DFT results

| Compound | Symmetry | Case | Functional | Remark | σ (uniaxial, tension positive) [GPa] |
|---|---|---|---|---|---|
| CdZnSe2 | P-4m2, #115 | -2% uniaxial deformation along [001] | GGA-PBEsol | doubtful | -0.577 |
| Cu3Au-type PtCu3 | - | uniaxially strained by +2.4% along [001], zero transverse strain | DFT-LDA | doubtful | 6.335 |
| Sn2GeSi | P-4m2, #115 | +2% uniaxial deformation along [001] | GGA-PBEsol | doubtful | 1.341 |